Crystal & Symmetry & System & Functional & Remark & Formation energy [eV/atom] \\
\hline
Zn$_{3}$Sb$_{2}$O$_{8}$ & C2/c & - & MACE-MPA-0 (machine-learned potential) & - & -1.42 \\
WSSe & - & 2D sheet & PBE & - & -0.42 \\
ordered BePbAs$_{1.5}$P$_{0.5}$ & R3m & - & r2SCAN & - & 0.00 \\
copper yttrium chloride (CuYCl$_{4}$) & P2/m & - & optB88-vdW & doubtful: it includes the strain energy of another functional's geometry & -1.84 \\